Relaxed structures from a DFT study of Te on Ge's site at the Lomer edge dislocation in Ge (Fd-3m)

They can include metastable forms and reference structures, such as a clean host or a free molecule. Learned potentials proposed many of the starting structures, and made any amorphous part.

The defect in the dipole's cell (Ge559Te, charge +1, net moment 1 μB), relaxed in r2SCAN:
560
Lattice="19.962 -20.1924 -2.0262 19.9653 20.1924 1.9898 0 0 16.0607" pbc="T T T"
Ge 20.06 -18.034 -0.018
Ge 18.18 -16.551 -0.018
Ge 22.161 -16.589 -0.021
Ge 20.488 -12.273 -0.019
Ge 24.502 -12.267 -0.024
Ge 16.583 -12.219 -0.014
Ge 12.657 -12.095 -0.012
Ge 10.645 -10.769 -0.01
Ge 14.659 -10.772 -0.014
Ge 18.555 -10.799 -0.016
Ge 22.497 -10.821 -0.022
Ge 26.571 -10.842 -0.026
Ge 8.651 -6.779 -0.009
Ge 12.64 -6.778 -0.012
Ge 16.51 -6.616 -0.015
Ge 20.377 -6.498 -0.021
Ge 24.409 -6.456 -0.025
Ge 28.591 -6.287 -0.007
Ge 32.724 -6.345 -0.049
Ge 10.644 -5.478 -0.01
Ge 6.79 -5.269 -0.008
Ge 14.501 -5.269 -0.013
Ge 18.34 -5.059 -0.018
Ge 22.311 -5.033 -0.024
Ge 26.388 -4.96 -0.045
Ge 34.866 -4.966 -0.036
Ge 30.705 -4.814 -0.036
Ge 9.398 -1.314 -0.01
Ge 11.886 -1.314 -0.011
Ge 5.647 -0.821 -0.005
Ge 15.631 -0.82 -0.017
Ge 1.626 -0.745 -0.004
Ge 19.645 -0.741 -0.023
Ge 23.653 -0.678 -0.045
Ge 37.527 -0.693 -0.038
Ge 33.441 -0.566 -0.036
Ge 19.706 -19.441 1.991
Ge 22.339 -15.155 1.987
Ge 18.359 -15.135 1.99
Ge 20.396 -13.7 1.988
Ge 24.428 -13.734 1.984
Ge 16.516 -13.591 1.993
Ge 10.646 -9.434 1.998
Ge 14.658 -9.432 1.994
Ge 18.553 -9.405 1.992
Ge 22.493 -9.37 1.985
Ge 26.572 -9.339 1.982
Ge 30.623 -9.332 1.979
Ge 8.635 -8.108 1.999
Ge 12.656 -8.107 1.996
Ge 16.581 -7.985 1.993
Ge 20.48 -7.923 1.989
Ge 24.496 -7.921 1.984
Ge 28.591 -7.827 1.98
Ge 10.643 -4.178 1.998
Ge 6.88 -3.909 1.999
Ge 14.406 -3.91 1.996
Ge 18.131 -3.645 1.99
Ge 22.06 -3.61 1.986
Ge 25.968 -3.561 1.983
Ge 35.101 -3.52 1.976
Ge 31.02 -3.372 1.979
Ge 8.875 -2.6 1.998
Ge 12.41 -2.602 1.997
Ge 5.212 -2.218 2.003
Ge 16.069 -2.216 1.992
Ge 19.986 -2.145 1.99
Ge 23.911 -2.07 1.987
Ge 37.241 -2.113 1.972
Ge 33.182 -2.001 1.975
Te 28.063 -1.904 1.985
Ge 8.278 1.973 2.001
Ge 13.004 1.974 1.994
Ge 4.115 2.115 2.005
Ge 17.164 2.118 1.99
Ge 21.176 2.169 1.987
Ge 36.075 2.219 1.974
Ge 25.112 2.269 1.985
Ge 28.823 2.614 1.98
Ge 32.377 2.586 1.979
Ge 10.64 3.245 1.998
Ge 6.308 3.5 2.001
Ge 14.971 3.501 1.994
Ge 19.077 3.61 1.99
Ge 23.041 3.669 1.987
Ge 26.821 3.919 1.982
Ge 34.384 3.892 1.978
Ge 30.611 4.17 1.98
Ge 8.623 7.833 2
Ge 12.674 7.83 1.996
Ge 16.757 7.919 1.993
Ge 20.764 7.926 1.988
Ge 24.668 7.981 1.984
Ge 28.599 8.099 1.981
Ge 10.65 9.34 1.997
Ge 14.691 9.341 1.993
Ge 18.756 9.372 1.991
Ge 22.697 9.4 1.985
Ge 26.595 9.423 1.983
Ge 24.748 13.578 1.983
Ge 16.864 13.728 1.988
Ge 20.882 13.695 1.987
Ge 22.916 15.133 1.987
Ge 18.948 15.156 1.989
Ge 20.06 -18.034 3.999
Ge 22.162 -16.588 3.995
Ge 18.18 -16.55 3.999
Ge 20.488 -12.273 3.996
Ge 24.502 -12.267 3.992
Ge 16.583 -12.219 4
Ge 12.657 -12.095 4.003
Ge 10.646 -10.769 4.005
Ge 14.66 -10.771 4.002
Ge 18.555 -10.799 3.999
Ge 22.497 -10.821 3.993
Ge 26.571 -10.842 3.99
Ge 8.651 -6.779 4.008
Ge 12.64 -6.778 4.004
Ge 16.51 -6.616 4.002
Ge 20.377 -6.498 3.997
Ge 24.409 -6.456 3.992
Ge 28.592 -6.287 3.969
Ge 32.724 -6.345 4.005
Ge 10.645 -5.478 4.005
Ge 6.79 -5.269 4.008
Ge 14.501 -5.269 4.004
Ge 18.339 -5.059 3.999
Ge 22.311 -5.033 3.998
Ge 26.388 -4.961 4.012
Ge 34.865 -4.966 3.987
Ge 30.705 -4.813 3.994
Ge 9.398 -1.314 4.006
Ge 11.886 -1.314 4.005
Ge 5.648 -0.821 4.012
Ge 15.631 -0.82 4.001
Ge 1.626 -0.745 4.014
Ge 19.645 -0.74 4.002
Ge 23.652 -0.678 4.019
Ge 37.527 -0.692 3.982
Ge 33.442 -0.567 3.988
Ge 7.871 0.557 4.009
Ge 13.409 0.559 4.002
Ge 3.775 0.697 4.013
Ge 17.499 0.703 4
Ge 21.516 0.766 4
Ge 35.649 0.823 3.984
Ge 25.471 0.899 4.02
Ge 29.369 1.325 3.977
Ge 31.872 1.278 3.979
Ge 10.644 4.781 4.006
Ge 6.439 4.962 4.009
Ge 14.848 4.962 4.003
Ge 18.91 5.041 3.999
Ge 22.883 5.076 3.999
Ge 26.742 5.272 3.994
Ge 34.47 5.256 3.984
Ge 30.61 5.47 3.988
Ge 8.594 6.314 4.007
Ge 12.693 6.313 4.004
Ge 16.822 6.456 4.001
Ge 20.847 6.504 3.998
Ge 24.73 6.614 3.992
Ge 28.613 6.77 3.99
Ge 32.608 6.767 3.985
Ge 14.703 10.84 4.003
Ge 18.767 10.821 3.999
Ge 22.703 10.792 3.993
Ge 26.598 10.761 3.991
Ge 24.675 12.21 3.991
Ge 16.77 12.27 4.001
Ge 20.777 12.271 3.996
Ge 12.696 12.357 4.004
Ge 23.115 16.548 3.995
Ge 19.17 16.585 3.998
Ge 21.25 18.039 3.995
Ge 27.682 -0.391 4.178
Ge 19.697 -19.443 6.006
Ge 22.339 -15.154 6.003
Ge 18.359 -15.133 6.006
Ge 20.397 -13.699 6.003
Ge 24.428 -13.734 5.999
Ge 16.515 -13.591 6.007
Ge 10.646 -9.434 6.014
Ge 14.658 -9.433 6.01
Ge 18.552 -9.406 6.008
Ge 22.494 -9.369 6
Ge 26.576 -9.332 5.993
Ge 30.617 -9.328 5.993
Ge 8.635 -8.108 6.015
Ge 12.656 -8.108 6.011
Ge 16.581 -7.986 6.01
Ge 20.478 -7.924 6.006
Ge 24.495 -7.92 6.003
Ge 28.591 -7.808 5.988
Ge 10.644 -4.177 6.013
Ge 6.875 -3.908 6.015
Ge 14.413 -3.909 6.011
Ge 18.154 -3.643 6.006
Ge 22.126 -3.601 6.005
Ge 26.234 -3.486 6.007
Ge 34.984 -3.501 5.993
Ge 30.653 -3.242 5.98
Ge 8.873 -2.6 6.014
Ge 12.414 -2.602 6.013
Ge 5.201 -2.219 6.019
Ge 16.083 -2.217 6.008
Ge 20.024 -2.15 6.006
Ge 24.035 -2.107 6.012
Ge 37.174 -2.11 5.988
Ge 28.224 -1.991 6.024
Ge 33.016 -1.974 5.994
Ge 8.278 1.973 6.017
Ge 13.005 1.974 6.011
Ge 4.114 2.115 6.021
Ge 17.166 2.118 6.008
Ge 21.179 2.168 6.011
Ge 36.076 2.219 5.992
Ge 25.11 2.264 6.039
Ge 28.83 2.599 6.001
Ge 32.38 2.579 5.989
Ge 10.64 3.245 6.014
Ge 6.308 3.5 6.017
Ge 14.972 3.501 6.011
Ge 19.079 3.609 6.008
Ge 23.043 3.67 6.015
Ge 26.827 3.908 5.998
Ge 34.383 3.891 5.989
Ge 30.614 4.163 5.991
Ge 8.623 7.833 6.014
Ge 12.674 7.831 6.013
Ge 16.758 7.92 6.01
Ge 20.765 7.926 6.006
Ge 24.669 7.981 6.001
Ge 28.6 8.1 5.998
Ge 10.65 9.34 6.014
Ge 14.691 9.341 6.013
Ge 18.757 9.372 6.008
Ge 22.697 9.4 6.002
Ge 26.596 9.423 5.999
Ge 24.748 13.578 6
Ge 16.864 13.728 6.014
Ge 20.882 13.695 6.007
Ge 22.916 15.133 6.002
Ge 18.949 15.156 6.006
Ge 20.057 -18.034 8.013
Ge 18.178 -16.55 8.012
Ge 22.16 -16.588 8.01
Ge 20.489 -12.272 8.011
Ge 24.504 -12.264 8.005
Ge 16.582 -12.222 8.016
Ge 12.656 -12.099 8.019
Ge 10.647 -10.77 8.021
Ge 14.659 -10.774 8.017
Ge 18.554 -10.801 8.015
Ge 22.497 -10.82 8.009
Ge 26.572 -10.838 8.003
Ge 8.65 -6.777 8.022
Ge 12.64 -6.777 8.019
Ge 16.512 -6.615 8.017
Ge 20.382 -6.496 8.011
Ge 24.417 -6.45 8.007
Ge 28.561 -6.298 8.001
Ge 32.675 -6.309 7.998
Ge 10.644 -5.477 8.02
Ge 6.787 -5.268 8.023
Ge 14.502 -5.269 8.018
Ge 18.344 -5.06 8.014
Ge 22.321 -5.036 8.012
Ge 26.392 -4.959 8.009
Ge 34.833 -4.961 7.999
Ge 30.617 -4.771 7.999
Ge 9.398 -1.313 8.021
Ge 11.888 -1.314 8.02
Ge 5.643 -0.822 8.027
Ge 15.64 -0.821 8.015
Ge 1.617 -0.746 8.029
Ge 19.666 -0.744 8.015
Ge 23.703 -0.686 8.016
Ge 37.509 -0.693 7.996
Ge 33.408 -0.556 8.001
Ge 27.814 -0.545 8.016
Ge 7.869 0.556 8.024
Ge 13.414 0.557 8.017
Ge 3.77 0.696 8.028
Ge 17.512 0.699 8.014
Ge 21.547 0.753 8.012
Ge 25.578 0.828 8.015
Ge 35.633 0.822 7.998
Ge 29.365 1.305 8.004
Ge 31.859 1.299 8.002
Ge 10.644 4.781 8.021
Ge 6.439 4.963 8.024
Ge 14.849 4.962 8.018
Ge 18.911 5.04 8.016
Ge 22.883 5.077 8.02
Ge 26.747 5.268 8.007
Ge 34.47 5.254 7.998
Ge 30.611 5.465 8.001
Ge 8.594 6.315 8.022
Ge 12.693 6.313 8.021
Ge 16.822 6.455 8.018
Ge 20.847 6.504 8.016
Ge 24.734 6.61 8.008
Ge 28.616 6.767 8.004
Ge 32.608 6.765 7.999
Ge 14.708 10.832 8.029
Ge 18.767 10.821 8.017
Ge 22.704 10.792 8.01
Ge 26.599 10.761 8.007
Ge 24.676 12.209 8.008
Ge 12.703 12.342 8.033
Ge 16.77 12.266 8.02
Ge 20.777 12.27 8.013
Ge 23.097 16.55 8.011
Ge 19.123 16.59 8.014
Ge 21.223 18.039 8.011
Ge 19.697 -19.443 10.019
Ge 22.34 -15.153 10.017
Ge 18.36 -15.134 10.02
Ge 20.397 -13.699 10.018
Ge 24.429 -13.731 10.014
Ge 16.515 -13.592 10.025
Ge 10.646 -9.434 10.028
Ge 14.658 -9.432 10.024
Ge 18.553 -9.406 10.022
Ge 22.494 -9.368 10.016
Ge 26.57 -9.336 10.012
Ge 30.612 -9.327 10.01
Ge 8.634 -8.108 10.03
Ge 12.656 -8.108 10.026
Ge 16.581 -7.986 10.023
Ge 20.48 -7.923 10.019
Ge 24.496 -7.918 10.014
Ge 28.584 -7.818 10.011
Ge 10.644 -4.176 10.028
Ge 6.873 -3.907 10.03
Ge 14.415 -3.908 10.026
Ge 18.159 -3.642 10.02
Ge 22.138 -3.599 10.017
Ge 26.256 -3.491 10.013
Ge 34.967 -3.498 10.007
Ge 30.624 -3.236 10.01
Ge 8.873 -2.6 10.028
Ge 12.415 -2.602 10.028
Ge 5.199 -2.22 10.033
Ge 16.087 -2.219 10.022
Ge 20.033 -2.153 10.02
Ge 24.054 -2.111 10.017
Ge 37.163 -2.112 10.002
Ge 28.234 -1.977 10.014
Ge 32.996 -1.973 10.006
Ge 8.277 1.973 10.032
Ge 13.007 1.973 10.024
Ge 4.113 2.114 10.036
Ge 17.172 2.116 10.021
Ge 21.192 2.162 10.017
Ge 25.143 2.232 10.015
Ge 36.072 2.22 10.004
Ge 28.835 2.597 10.01
Ge 32.383 2.59 10.01
Ge 10.641 3.244 10.028
Ge 6.308 3.5 10.031
Ge 14.975 3.499 10.025
Ge 19.088 3.603 10.02
Ge 23.066 3.649 10.017
Ge 26.833 3.903 10.012
Ge 34.386 3.896 10.008
Ge 30.612 4.166 10.01
Ge 8.622 7.835 10.03
Ge 12.671 7.832 10.027
Ge 16.759 7.917 10.029
Ge 20.762 7.93 10.02
Ge 24.671 7.98 10.015
Ge 28.602 8.097 10.012
Ge 10.646 9.343 10.028
Ge 14.693 9.336 10.033
Ge 18.755 9.373 10.024
Ge 22.699 9.398 10.017
Ge 26.598 9.421 10.014
Ge 24.743 13.58 10.014
Ge 16.844 13.736 10.025
Ge 20.872 13.698 10.02
Ge 22.909 15.133 10.017
Ge 18.932 15.157 10.021
Ge 20.06 -18.034 12.026
Ge 22.162 -16.588 12.023
Ge 18.18 -16.55 12.027
Ge 20.488 -12.273 12.027
Ge 24.503 -12.265 12.023
Ge 16.583 -12.22 12.032
Ge 12.657 -12.095 12.033
Ge 10.646 -10.769 12.035
Ge 14.66 -10.772 12.032
Ge 18.555 -10.8 12.03
Ge 22.497 -10.821 12.023
Ge 26.572 -10.838 12.022
Ge 8.649 -6.778 12.037
Ge 12.64 -6.777 12.033
Ge 16.512 -6.615 12.031
Ge 20.382 -6.496 12.025
Ge 24.417 -6.451 12.021
Ge 28.562 -6.298 12.021
Ge 32.675 -6.309 12.018
Ge 10.644 -5.477 12.035
Ge 6.787 -5.268 12.037
Ge 14.502 -5.27 12.033
Ge 18.344 -5.06 12.028
Ge 22.321 -5.036 12.023
Ge 26.392 -4.959 12.018
Ge 34.833 -4.96 12.013
Ge 30.617 -4.771 12.02
Ge 9.398 -1.313 12.036
Ge 11.888 -1.314 12.035
Ge 5.643 -0.822 12.041
Ge 15.64 -0.821 12.029
Ge 1.617 -0.746 12.043
Ge 19.666 -0.744 12.026
Ge 23.702 -0.686 12.018
Ge 37.509 -0.693 12.009
Ge 33.408 -0.556 12.012
Ge 27.813 -0.545 12.011
Ge 7.869 0.556 12.039
Ge 13.414 0.557 12.031
Ge 3.77 0.696 12.043
Ge 17.512 0.699 12.027
Ge 21.547 0.753 12.023
Ge 25.578 0.828 12.016
Ge 35.633 0.822 12.01
Ge 29.365 1.304 12.017
Ge 31.859 1.299 12.017
Ge 10.643 4.78 12.035
Ge 6.439 4.963 12.039
Ge 14.848 4.962 12.031
Ge 18.914 5.036 12.026
Ge 22.884 5.076 12.015
Ge 26.747 5.267 12.018
Ge 34.47 5.254 12.018
Ge 30.611 5.465 12.019
Ge 8.593 6.315 12.037
Ge 12.691 6.313 12.034
Ge 16.827 6.448 12.03
Ge 20.849 6.502 12.022
Ge 24.735 6.609 12.021
Ge 28.616 6.767 12.02
Ge 32.608 6.764 12.017
Ge 14.692 10.849 12.033
Ge 18.762 10.824 12.03
Ge 22.701 10.793 12.023
Ge 26.597 10.762 12.02
Ge 24.674 12.209 12.021
Ge 16.761 12.272 12.032
Ge 20.773 12.272 12.026
Ge 12.678 12.369 12.034
Ge 19.115 16.591 12.029
Ge 23.093 16.55 12.025
Ge 21.218 18.038 12.026
Ge 19.706 -19.441 14.033
Ge 22.339 -15.155 14.032
Ge 18.359 -15.134 14.036
Ge 20.396 -13.7 14.033
Ge 24.428 -13.734 14.029
Ge 16.516 -13.591 14.04
Ge 10.646 -9.434 14.043
Ge 14.658 -9.432 14.039
Ge 18.552 -9.406 14.037
Ge 22.493 -9.369 14.031
Ge 26.576 -9.332 14.032
Ge 30.617 -9.328 14.027
Ge 8.635 -8.108 14.044
Ge 12.655 -8.108 14.041
Ge 16.581 -7.986 14.038
Ge 20.479 -7.924 14.033
Ge 24.495 -7.921 14.026
Ge 28.59 -7.808 14.034
Ge 10.643 -4.177 14.043
Ge 6.874 -3.908 14.044
Ge 14.413 -3.909 14.041
Ge 18.154 -3.643 14.034
Ge 22.126 -3.601 14.029
Ge 26.234 -3.486 14.019
Ge 34.984 -3.501 14.02
Ge 30.653 -3.243 14.04
Ge 8.873 -2.6 14.043
Ge 12.414 -2.602 14.042
Ge 5.201 -2.219 14.048
Ge 16.083 -2.217 14.037
Ge 20.024 -2.15 14.033
Ge 24.034 -2.106 14.022
Ge 37.173 -2.11 14.016
Ge 28.224 -1.991 14.003
Ge 33.015 -1.974 14.018
Ge 8.278 1.973 14.046
Ge 13.005 1.973 14.039
Ge 4.114 2.115 14.05
Ge 17.166 2.118 14.033
Ge 21.179 2.167 14.025
Ge 36.076 2.219 14.017
Ge 25.111 2.263 13.991
Ge 28.83 2.598 14.02
Ge 32.38 2.579 14.03
Ge 10.64 3.244 14.042
Ge 6.308 3.5 14.046
Ge 14.972 3.5 14.039
Ge 19.08 3.607 14.034
Ge 23.043 3.669 14.02
Ge 26.828 3.907 14.026
Ge 34.383 3.891 14.027
Ge 30.614 4.163 14.029
Ge 8.622 7.834 14.044
Ge 12.672 7.832 14.041
Ge 16.759 7.916 14.033
Ge 20.765 7.925 14.03
Ge 24.669 7.981 14.027
Ge 28.6 8.099 14.026
Ge 10.646 9.343 14.044
Ge 14.693 9.335 14.033
Ge 18.757 9.37 14.034
Ge 22.697 9.399 14.029
Ge 26.596 9.422 14.028
Ge 24.743 13.579 14.028
Ge 16.844 13.736 14.039
Ge 20.872 13.698 14.034
Ge 22.909 15.133 14.032
Ge 18.933 15.157 14.035
Ge 27.682 -0.392 15.85
Ge 13.409 0.558 16.047
Ge 17.499 0.702 16.041
Ge 21.517 0.765 16.036
Ge 35.649 0.823 16.024
Ge 25.472 0.899 16.011
Ge 29.368 1.325 16.045
Ge 31.871 1.279 16.04
Ge 14.848 4.962 16.046
Ge 18.91 5.04 16.041
Ge 22.883 5.076 16.034
Ge 26.742 5.272 16.031
Ge 34.47 5.256 16.031
Ge 30.61 5.471 16.032
Ge 12.693 6.313 16.048
Ge 16.821 6.455 16.045
Ge 20.847 6.503 16.04
Ge 24.73 6.613 16.035
Ge 28.613 6.77 16.034
Ge 32.608 6.767 16.03
Ge 14.708 10.831 16.037
Ge 18.768 10.819 16.041
Ge 22.704 10.791 16.037
Ge 26.598 10.761 16.035
Ge 24.675 12.209 16.036
Ge 12.702 12.341 16.036
Ge 16.77 12.265 16.041
Ge 20.777 12.269 16.04
Ge 23.097 16.55 16.04
Ge 19.123 16.59 16.043
Ge 21.223 18.038 16.04
Ge 7.871 0.557 16.054
Ge 3.775 0.697 16.057
Ge 10.643 4.78 16.05
Ge 6.439 4.962 16.054
Ge 8.594 6.315 16.052
